Task: estimate the SevenNet-l3i5 (machine-learned potential) result for Nb2V3Fe (R-3m, rhombohedral).
Answer: incompressibility 181 GPa